Simulation summary

r2SCAN gives thortveitite-type Er$_{2}$Si$_{2}$O$_{7}$(010) surface (Er termination above 2 O) (remark: 4f levels left out) an occupied surface-state energy referenced to the valence band top of 0.35 eV, an empty surface state depth below E$_{C}$ of 0.73 eV and a direction-averaged surface stress (tensile positive) of 0.6 N/m. r²SCAN+rVV10 predicts that C$_{2}$H$_{6}$K$_{3}$O$_{8}$P(100) surface [P$\bar{1}$] (H termination above a half-occupied layer of O and K) has an occupied surface-state energy referenced to the valence band top of 0.23 eV and a direction-averaged surface stress (tensile positive) of 0.3 N/m. r2SCAN predicts that NbSr$_{2}$Li$_{3}$N$_{4}$(010) surface [Pnnm] (a half-occupied layer of N termination above a half-occupied layer of Sr, a half-occupied layer of N and Li$_{2}$Nb) has an occupied surface-state energy referenced to the valence band top of 0.84 eV, an empty surface state depth below E$_{C}$ of 0.76 eV and a direction-averaged surface stress (tensile positive) of -0.3 N/m. r2SCAN gives pyroxene ZnCaGe$_{2}$O$_{6}$(110) surface (GeO$_{2}$ termination above O) an occupied surface-state energy referenced to the valence band top of 0.64 eV and a direction-averaged surface stress (tensile positive) of 1.6 N/m. r²SCAN+rVV10 gives CdRbBr$_{3}$(100) surface [Pnma] (Br termination above Rb) an occupied surface-state energy referenced to the valence band top of 0.67 eV and a direction-averaged surface stress (tensile positive) of 0.2 N/m. r2SCAN predicts that SiO$_{2}$(011) surface [Ibam] (O termination above Si) has an occupied surface-state energy referenced to the valence band top of 2.78 eV, an empty surface state depth below E$_{C}$ of 1.12 eV and a direction-averaged surface stress (tensile positive) of 0.3 N/m. r²SCAN+rVV10 predicts that AuBiCl$_{6}$(101) surface [P$\bar{1}$] (Cl termination above Cl and 4 Cl) has an occupied surface-state energy referenced to the valence band top of 0.11 eV and a direction-averaged surface stress (tensile positive) of 0.1 N/m. r2SCAN gives Sm$_{2}$C$_{3}$N$_{6}$(110) surface [C2/m] (CN$_{2}$ termination above Sm) (remark: 4f levels left out) an occupied surface-state energy referenced to the valence band top of 0.13 eV and a direction-averaged surface stress (tensile positive) of -0.1 N/m. r2SCAN gives the (310) surface of Ba4B2ON4 [Cmce] (ending in N over Ba) an occupied surface-state energy referenced to the valence band top of 0.12 eV, an empty surface state depth below E$_{C}$ of 1.53 eV and a direction-averaged surface stress (tensile positive) of 0.2 N/m. r2SCAN predicts that TaScO$_{4}$(010) surface [Pnc2] (O termination above O and ScTa) has an occupied surface-state energy referenced to the valence band top of 0.62 eV and a direction-averaged surface stress (tensile positive) of 2.6 N/m. r2SCAN predicts that the (011) surface of La6BO6N3 [Cmcm] (ending in ON (out of LaO2N) over LaO (out of LaO2N) and La) has an occupied surface-state energy referenced to the valence band top of 0.14 eV and a direction-averaged surface stress (tensile positive) of 0.3 N/m. r²SCAN+U+rVV10 gives Fe$_{2}$Ca$_{3}$O$_{5}$Cl$_{2}$(103) surface [I4/mmm] (a half-occupied layer of Ca termination above Cl) an occupied surface-state energy referenced to the valence band top of 0.32 eV, an empty surface state depth below E$_{C}$ of 0.32 eV and a direction-averaged surface stress (tensile positive) of 2.2 N/m.